We ran an optimally tuned hybrid (PBE-based) on Bi<sub>3</sub>SbO<sub>7</sub> (space group P-1, #2) and found that its tuned share of exact exchange at short range is 21.3 % and its spread of the Wannier function that it's tuned on is 1.09 Å². When NaGeSbTe<sub>3</sub> (space group Cm, #8) is calculated with HSE06, the calculated band gap is 0.60 eV. When geikielite (TiMgO<sub>3</sub>) (space group R-3, #148) is calculated with optB86b-vdW, the density is 3.87 g/cm³ and the energy above competing phases is -27 meV/atom. Measurements on it find a density of 3.85 g/cm³ (hexagonal, 298 K). We ran learned potential, on a structure that it relaxed and DFT didn't on a (20-1)-oriented surface of Fe<sub>6</sub>BP (space group C2, #5) (slab: large) and found that its adsorption energy of H by a learned potential, on a structure that it relaxed and DFT didn't is -0.43 eV, its adsorption energy of O by a learned potential, on a structure that it relaxed and DFT didn't is -0.47 eV and its adsorption energy of H less that of O by a learned potential, on a structure that it relaxed and DFT didn't is 0.04 eV. We ran HSE06 on BaCaGa4O8 (space group Imm2) and found that its formation energy is -2.33 eV per atom. We ran r2SCAN on Ru<sub>13</sub>Mn<sub>3</sub> (space group Amm2, #38) and found that its formation energy is 0.06 eV per atom. When stibnite-type BiSbSe<sub>3</sub> is calculated with a fit to the RPA's screening (on r2SCAN's bands), the inverse range of the screening is 1.18 Å⁻¹. We ran r2SCAN+rVV10 on a (101)-oriented surface of FeB-type CuLa and found that its work function is 2.48 eV. When the (114) surface of Y2ZrCo2 (space group Immm) (slab: large) is calculated with RPBE, the adsorption energy of H by RPBE is -0.76 eV. We ran r2SCANh on Bi12GeO20 (space group I23) and found that its formation energy is -1.33 eV per atom. When a (102)-oriented surface of AlZn<sub>2</sub>AgSe<sub>4</sub> (space group I-42m, #121) is calculated with r2SCAN, the ionization potential is 5.88 eV. When kesterite Ag2ZnGeS4 (space group I-4) is calculated with r2SCAN+rVV10, the surface energy of the lowest termination of (001) is 0.59 J/m² and the work function of the lowest termination of (001) is 6.02 eV. When AlLaTeO<sub>6</sub> (space group P-31c, #163) is calculated with HSE06 with spin-orbit coupling, the excess of the least direct gap over the band gap by HSE06 with spin-orbit coupling is 0.17 eV and the narrowing of HSE06's band gap by spin-orbit coupling is 0.00 eV. When Hf<sub>4</sub>Ca<sub>3</sub>SrO<sub>12</sub> (space group Pm, #6) is calculated with r2SCAN+rVV10, the calculated band gap is 4.97 eV. When a (001)-oriented surface of Fe<sub>3</sub>Ti<sub>5</sub> (space group P4/mmm, #123) is calculated with RPBE, the adsorption energy of H by RPBE is -0.69 eV, the adsorption energy of CH3 by RPBE is 0.16 eV and the adsorption energy of H less that of CH3 by RPBE is -0.86 eV. We ran HSE06 on Lu3Ga5O12 (space group Ia-3d) and found that its volume is 11.3 Å³ per atom. We ran r2SCAN+U+rVV10 on a (121)-oriented surface of FeNdO<sub>3</sub> (space group Pnma, #62) (remark: 4f levels left out) and found that its ionization potential is 5.86 eV. We ran HSE06+TS (on r2SCAN+rVV10's structures) on MgBi<sub>2</sub>Te<sub>4</sub> (space group R-3m, #166) (scheme: MBD-FI, parts: layers) and found that its exfoliation energy in HSE06+TS is 17.0 meV/Å². When a (013)-oriented surface of NbAgRb<sub>2</sub>S<sub>4</sub> (space group Fddd, #70) is calculated with r2SCAN+rVV10, the surface energy is 0.29 J/m². We ran r2SCAN+rVV10 on the (110) surface of AgCuIn2Te2Se2 (space group C2) and found that its surface energy is 0.47 J/m². We ran r2SCAN on GaSi<sub>31</sub>O<sub>64</sub> (space group C2, #5) (remark: the magnetic order is undecided) and found that its net magnetic moment is 0.01 μB per atom. When BiIn<sub>2</sub>As (space group I-42d, #122) is calculated with r2SCAN, the net magnetic moment is 0.00 μB per atom. When a (110)-oriented surface of IrZrHf (space group Fmmm, #69) is calculated with r2SCAN, the surface energy is 2.04 J/m². When a (100)-oriented surface of AlMg<sub>14</sub>CuO<sub>16</sub> (space group Pmmm, #47) is calculated with r2SCAN (remark: may be polar), the surface energy is 1.03 J/m². We ran HSE06 on ReAu<sub>4</sub>SrBa<sub>8</sub>O<sub>16</sub> (space group Pm, #6) and found that its calculated least direct gap is 2.28 eV. When the (021) surface of Sr2CdAs2 (space group Cmc21) is calculated with r2SCAN (remark: may be polar), the surface energy is 0.77 J/m². We ran r2SCAN+rVV10 on CrB-type GaLa (remark: the magnetic order is undecided) and found that its net magnetic moment is 0.06 μB per atom. When a (102)-oriented surface of Ti<sub>3</sub>Hf<sub>2</sub>Ge<sub>4</sub> (space group P2<sub>1</sub>/c, #14) is calculated with r2SCAN (remark: on (102), with the saddle 0.76 eV below the gas), the barrier to splitting gaseous H2O in r2SCAN is 0.00 eV. When CsBa3Ga5Se10Cl2 (space group P1) is calculated with r2SCAN+rVV10, the density is 4.90 g/cm³, the energy above competing phases is 1 meV/atom and the cohesive energy is 3.98 eV/atom. We ran HSE06 with spin-orbit coupling where it matters, at 300 K on ZnHfN2 (space group P3m1) and found that its density-of-states mass of the holes in HSE06 is 0.62 mₑ. We ran r2SCAN on NaCl-type TmSb and found that its shear modulus is 44 GPa and its Young's modulus is 108 GPa. We ran HSE06 on HgPbO<sub>2</sub> (space group R-3m, #166) and found that its calculated band gap is 2.02 eV.